| Compound | Case | Theory | Remark | Bond length from Fe to the ligand's phenolic O [Å] | Bond length from Fe to the ligand's phenolic OH [Å] | Shortest Fe–OH2 bond length [Å] | Maximum Fe–O distance to coordinated water [Å] |
|---|---|---|---|---|---|---|---|
| [Fe(C₆H₅O₂)(H₂O)₄]²⁺ dissolved in water | octahedral, sextet, ligand bound by 1 phenolic O and 1 phenolic OH, protonated at coordinated phenolic O; ligand, in any protonation state: catecholate | B3LYP-D4/C-PCM with no outer waters | a ligand is largely a radical, so the oxidation state is only formal | 1.985 | 2.231 | 2.084 | 2.118 |